When Ba2GaTeSe5 (No. 36) is calculated with r²SCAN+rVV10, the barium 5d density of states at the Fermi energy per eV per barium atom is 0.020, the gallium 4s density of states at the Fermi energy per eV per gallium atom is 0.010, the gallium 4p density of states at the Fermi energy per eV per gallium atom is 0.011, the tellurium 5s density of states at the Fermi energy per eV per tellurium atom is 0.004, the tellurium 5p density of states at the Fermi energy per eV per tellurium atom is 0.25 and the selenium 4p density of states at the Fermi energy per eV per selenium atom is 0.040.
When ordered Hf0.75Zr0.125Ti0.125 (No. 38) is calculated with r2SCAN, the hafnium 5d density of states at the Fermi energy per eV per hafnium atom is 0.54, the zirconium 4d density of states at the Fermi energy per eV per zirconium atom is 0.61 and the titanium 3d density of states at the Fermi energy per eV per titanium atom is 0.93.
When Hf4Se (No. 122) is calculated with r2SCAN, the hafnium 5d density of states at the Fermi energy per eV per hafnium atom is 0.27 and the selenium 4p density of states at the Fermi energy per eV per selenium atom is 0.032.
We ran r2SCAN on YSc2Ru3 (No. 123) and found that its yttrium 4d density of states at the Fermi energy per eV per yttrium atom is 0.47, its scandium 3d density of states at the Fermi energy per eV per scandium atom is 0.40 and its ruthenium 4d density of states at the Fermi energy per eV per ruthenium atom is 0.83.
We ran r2SCAN on MgHf2ZrN4 (No. 74) and found that its hafnium 5d density of states at the Fermi energy per eV per hafnium atom is 0.34, its zirconium 4d density of states at the Fermi energy per eV per zirconium atom is 0.56 and its nitrogen 2p density of states at the Fermi energy per eV per nitrogen atom is 0.088.
We ran r2SCAN on V5Mo4Ru (P4/mmm) and found that its vanadium 3d density of states at the Fermi energy per eV per vanadium atom is 0.50, its molybdenum 4d density of states at the Fermi energy per eV per molybdenum atom is 0.43 and its ruthenium 4d density of states at the Fermi energy per eV per ruthenium atom is 0.32.
We ran r2SCAN on ZrCoNi2 (P4/mmm) and found that its zirconium 4d density of states at the Fermi energy per eV per zirconium atom is 0.12, its cobalt 3d density of states at the Fermi energy per eV per cobalt atom is 0.95 and its nickel 3d density of states at the Fermi energy per eV per nickel atom is 0.54.
When Pd3Pt7Cu2 (No. 10) is calculated with r2SCAN, the palladium 4d density of states at the Fermi energy per eV per palladium atom is 1.31, the platinum 5d density of states at the Fermi energy per eV per platinum atom is 1.36 and the copper 3d density of states at the Fermi energy per eV per copper atom is 0.38.
When V3Mo7 (No. 12) is calculated with r2SCAN, the vanadium 3d density of states at the Fermi energy per eV per vanadium atom is 0.48 and the molybdenum 4d density of states at the Fermi energy per eV per molybdenum atom is 0.33.
We ran r2SCAN on MgMnZn4 (F-43m) and found that its manganese 3d density of states at the Fermi energy per eV per manganese atom is 0.48 and its zinc 3d density of states at the Fermi energy per eV per zinc atom is 0.005.
When HfZrPdCu (No. 38) is calculated with r2SCAN, the hafnium 5d density of states at the Fermi energy per eV per hafnium atom is 0.86, the zirconium 4d density of states at the Fermi energy per eV per zirconium atom is 1.13, the palladium 4d density of states at the Fermi energy per eV per palladium atom is 0.16 and the copper 3d density of states at the Fermi energy per eV per copper atom is 0.13.
When ZrRuAl (Pnma) is calculated with r2SCAN, the zirconium 4d density of states at the Fermi energy per eV per zirconium atom is 0.59, the ruthenium 4d density of states at the Fermi energy per eV per ruthenium atom is 0.52 and the aluminum 3p density of states at the Fermi energy per eV per aluminum atom is 0.39.
When VMo2Si (No. 40) is calculated with r2SCAN, the vanadium 3d density of states at the Fermi energy per eV per vanadium atom is 0.70, the molybdenum 4d density of states at the Fermi energy per eV per molybdenum atom is 0.46 and the silicon 3p density of states at the Fermi energy per eV per silicon atom is 0.10.
When MgGa5 (No. 8) is calculated with r2SCAN, the gallium 4s density of states at the Fermi energy per eV per gallium atom is 0.10 and the gallium 4p density of states at the Fermi energy per eV per gallium atom is 0.29.
We ran r2SCAN on Sr8Mg2Ga (No. 12) and found that its strontium 4d density of states at the Fermi energy per eV per strontium atom is 0.65, its gallium 4s density of states at the Fermi energy per eV per gallium atom is 0.020 and its gallium 4p density of states at the Fermi energy per eV per gallium atom is 0.49.
We ran r2SCAN on HfTiNb (No. 12) and found that its hafnium 5d density of states at the Fermi energy per eV per hafnium atom is 0.91, its titanium 3d density of states at the Fermi energy per eV per titanium atom is 1.30 and its niobium 4d density of states at the Fermi energy per eV per niobium atom is 0.88.
We ran r2SCAN on La4RhPt2 (No. 12) and found that its lanthanum 5d density of states at the Fermi energy per eV per lanthanum atom is 0.81, its lanthanum 4f density of states at the Fermi energy per eV per lanthanum atom is 0.084, its rhodium 4d density of states at the Fermi energy per eV per rhodium atom is 0.18 and its platinum 5d density of states at the Fermi energy per eV per platinum atom is 0.10.
We ran r2SCAN on La2Ag5Zn3 (No. 72) and found that its lanthanum 5d density of states at the Fermi energy per eV per lanthanum atom is 1.13, its lanthanum 4f density of states at the Fermi energy per eV per lanthanum atom is 0.13, its silver 4d density of states at the Fermi energy per eV per silver atom is 0.041 and its zinc 3d density of states at the Fermi energy per eV per zinc atom is 0.006.
When Mg4Pt2In5 (No. 10) is calculated with r2SCAN, the platinum 5d density of states at the Fermi energy per eV per platinum atom is 0.20, the indium 5s density of states at the Fermi energy per eV per indium atom is 0.081 and the indium 5p density of states at the Fermi energy per eV per indium atom is 0.42.
When ordered Ni3Ge0.2Si0.8 (No. 123) is calculated with r2SCAN, the nickel 3d density of states at the Fermi energy per eV per nickel atom is 0.61, the germanium 4s density of states at the Fermi energy per eV per germanium atom is 0.00, the germanium 4p density of states at the Fermi energy per eV per germanium atom is 0.061 and the silicon 3p density of states at the Fermi energy per eV per silicon atom is 0.054.
We ran r2SCAN on La2CrPdAs2O2 (No. 115) and found that its lanthanum 5d density of states at the Fermi energy per eV per lanthanum atom is 0.092, its lanthanum 4f density of states at the Fermi energy per eV per lanthanum atom is 0.030, its chromium 3d density of states at the Fermi energy per eV per chromium atom is 1.12, its palladium 4d density of states at the Fermi energy per eV per palladium atom is 0.58, its arsenic 4s density of states at the Fermi energy per eV per arsenic atom is 0.003 and its arsenic 4p density of states at the Fermi energy per eV per arsenic atom is 0.43.
We ran r2SCAN on CaAu4In5 (No. 12) and found that its calcium 3d density of states at the Fermi energy per eV per calcium atom is 0.31, its gold 5d density of states at the Fermi energy per eV per gold atom is 0.083, its indium 5s density of states at the Fermi energy per eV per indium atom is 0.13 and its indium 5p density of states at the Fermi energy per eV per indium atom is 0.37.
When V3MoS6 (No. 182) is calculated with r2SCAN, the molybdenum 4d density of states at the Fermi energy per eV per molybdenum atom is 0.15, the vanadium 3d density of states at the Fermi energy per eV per vanadium atom is 0.034 and the sulfur 3p density of states at the Fermi energy per eV per sulfur atom is 0.004.
We ran r2SCAN on La4NiAg3 (Pmm2) and found that its lanthanum 5d density of states at the Fermi energy per eV per lanthanum atom is 1.20, its lanthanum 4f density of states at the Fermi energy per eV per lanthanum atom is 0.11, its nickel 3d density of states at the Fermi energy per eV per nickel atom is 0.31 and its silver 4d density of states at the Fermi energy per eV per silver atom is 0.054.